Crystal; Case; Method; Remark; Longest bond length Co-Ru (to the surface) [Å]; Height above the adsorbate-free surface's top heavy atom [Å]
bare RuAl(110) surface; "Co atom (in C10H9Co2O4; bonded to 4 C and Co, and to 2 Al and 2 Ru of the surface) of reacted dicobalt hexacarbonyl tert-butylacetylene (split into C10H9Co2O4 (on Al and Ru), 2 × CO (on Ru) and H (on Ru)), surface concentration Γ = 1.00 nm⁻²"; r2SCAN+rVV10; other products may be lower; 3.07; 2.0